Calculated properties

## LaCuZn2Si (space group Imm2, orthorhombic), on the lattice of LaAuZn2Si
r2SCAN meta-GGA results
mean NN distance: 2.664 Å
mean distance between the copper site and the 4 closest atoms: 2.543 Å

## MnIr3O8 (space group R-3m), +2% uniaxial strain along [11-20], other dimensions held
rev-vdW-DF2 results
mean NN distance: 1.986 Å
shortest Ir–X distance (X in the first shell): 2.006 Å
maximum first-shell bond length around iridium: 2.036 Å

## Hf2Ir2Co2GaAl (space group P-4m2, tetragonal), -2.4% biaxial strain in the (001) plane, other dimensions held
DFT (PBEsol) results
mean NN distance: 2.611 Å
shortest Ir–X distance (X in the first shell): 2.606 Å
maximum first-shell bond length around iridium: 2.627 Å

## TiSTe (space group P3m1, trigonal), on the lattice of HfSTe
r2SCAN+D3(BJ) results
mean NN distance: 2.580 Å
mean distance between the titanium site and the 3 closest atoms: 2.451 Å

## GaAlN2 (space group Cm, monoclinic), -2.4% biaxial strain in the (001) plane, other dimensions held
r2SCAN meta-GGA results
mean NN distance: 1.874 Å
shortest Al–X distance (X in the first shell): 1.856 Å
maximum first-shell bond length around aluminum: 1.878 Å

## CeNiAl (space group P-62m, hexagonal), on the lattice of CeNiCd
r2SCAN meta-GGA results
mean NN distance: 2.767 Å
mean distance between the aluminum site and the 12 closest atoms: 3.047 Å

## MoPdNi2Ge2 (space group P4mm, tetragonal), +1.8% shear strain between [110] and [001]
r2SCAN meta-GGA results
mean NN distance: 2.420 Å
shortest Ge–X distance (X in the first shell): 2.370 Å
maximum first-shell bond length around germanium: 2.642 Å

## InAl3AsSb3 (space group R3m, rhombohedral), on the lattice of InAl3PSb3
r2SCAN meta-GGA results
mean NN distance: 2.596 Å
mean distance between the arsenic site and the 4 closest atoms: 2.591 Å

## Sb4S3Se3, ultrathin sheet, +2% biaxial strain in its plane
r2SCAN meta-GGA results
mean NN distance: 2.545 Å
vertical height h between the lowest and highest atoms: 6.878 Å
shortest Se–X distance (X in the first shell): 2.640 Å
maximum first-shell bond length around selenium: 2.894 Å

## ZnCdGe2P2As2 (space group C2, monoclinic), +1.5% shear strain between [010] and [100]
HSE06 hybrid DFT results
mean NN distance: 2.399 Å
shortest Zn–X distance (X in the first shell): 2.417 Å
maximum first-shell bond length around zinc: 2.481 Å

## Cd2SeTe, ultrathin sheet
DFT (PBEsol) results
mean NN distance: 2.793 Å
vertical height h between the lowest and highest atoms: 3.486 Å
lattice parameter a: 3.970 Å
Cd-site bond distance averaged over the first neighbor shell: 2.815 Å

## NbSn3S2Se6 (space group P2/m, monoclinic), -1.5% uniaxial strain along [001], other dimensions held
r2SCAN+rVV10 results
mean NN distance: 2.602 Å
shortest S–X distance (X in the first shell): 2.572 Å
maximum first-shell bond length around sulfur: 2.598 Å

## Mo4Co2NiAg (space group Pmm2), on the lattice of Mo4Co2CuNi
r2SCAN meta-GGA results
mean NN distance: 2.563 Å
mean distance between the silver site and the 12 closest atoms: 2.683 Å

## Zr5B4 (space group R-3m, rhombohedral), on the lattice of Zr5C4
r2SCAN meta-GGA results
mean NN distance: 2.350 Å
mean distance between the boron site and the 6 closest atoms: 2.376 Å

## SrCo2O3 (space group Cmmm, orthorhombic), +2.25% shear strain between [001] and [010]
r2SCAN meta-GGA results
mean NN distance: 1.982 Å
shortest Sr–X distance (X in the first shell): 2.626 Å
maximum first-shell bond length around strontium: 2.681 Å

## PbHg2S3 (space group Cc), on the lattice of CdHg2S3
r2SCAN meta-GGA results
mean NN distance: 2.449 Å
mean distance between the lead site and the 4 closest atoms: 2.854 Å

## Sc6TeSe4 (space group C2/m), on the lattice of Sc6TeS4
r2SCAN meta-GGA results
mean NN distance: 2.619 Å
mean distance between the selenium site and the 6 closest atoms: 2.631 Å

## Ni3In2Se2 shandite, +1% uniaxial strain along [1-100], other dimensions held
DFT (PBEsol) results
mean NN distance: 2.406 Å
shortest Ni–X distance (X in the first shell): 2.270 Å
maximum first-shell bond length around nickel: 2.273 Å

## ZnSnSeTe (space group P3m1, trigonal), on the lattice of CdSnSeTe
r2SCAN+rVV10 results
mean NN distance: 2.709 Å
mean distance between the zinc site and the 4 closest atoms: 2.623 Å

## Heusler FeCo2Ge (space group Fm-3m, cubic), -3% biaxial strain in the (110) plane, other dimensions held
r2SCAN meta-GGA results
mean NN distance: 2.395 Å
shortest Fe–X distance (X in the first shell): 2.395 Å
maximum first-shell bond length around iron: 2.444 Å

## MoWN4 (space group P-6m2), +3% biaxial strain in the (11-20) plane, other dimensions held
HSE06 hybrid DFT results
mean NN distance: 1.661 Å
shortest W–X distance (X in the first shell): 2.110 Å
maximum first-shell bond length around tungsten: 2.141 Å

## MnNi6Zn (space group P-6m2, hexagonal), -3.6% uniaxial strain along [1-100], other dimensions held
r2SCAN meta-GGA results
mean NN distance: 2.426 Å
shortest Ni–X distance (X in the first shell): 2.408 Å
maximum first-shell bond length around nickel: 2.583 Å

## Sr2CuSeO6 (space group I4/m, tetragonal), on the lattice of Sr2CuTeO6
r2SCAN meta-GGA results
mean NN distance: 2.023 Å
mean distance between the selenium site and the 6 closest atoms: 1.849 Å

## Ba4BiI5 (space group Immm), +2.25% shear strain between [010] and [001]
r2SCAN meta-GGA results
mean NN distance: 3.487 Å
shortest Bi–X distance (X in the first shell): 3.489 Å
maximum first-shell bond length around bismuth: 3.593 Å